- tetragonal Hf2GeSiO8 (space group I-4), (110) plane strained biaxially by +1.2%: MACE-MPA-0 (machine-learned potential) V/N 10.4 Å³/atom